DFT results

- H_i near the SiO2/4H-SiC(1-100) interface, distance to interface 1 = 0.9 Å, in a-SiO2, CN(O) = 1 at q = +1, CN(O) = 1 at q = -1: TASK (remark: one site in one model; a metastable level in HSE06; the H stays a proton, with its electrons on the stack's own atoms; the same calculation in HSE06 missed its lab check) (+1/0) charge transition level above the VBM of 4H-SiC 0.92 eV, (0/-1) charge transition level above the VBM of 4H-SiC 1.23 eV